GGA-PBEsol gives ZnSiN2 (R3m) ((10-10) plane strained biaxially by +3%, remaining dimensions unchanged) an E_strain of 22.74 meV/atom and an average in-plane stress (σ_xx + σ_yy)/2 (tensile > 0) of 11.32 GPa. LDA gives In2PAs (P-4m2) (ε_biax = +2% in the (001) plane) an E_strain of 4.947 meV/atom and an average in-plane stress (σ_xx + σ_yy)/2 (tensile > 0) of 1.510 GPa.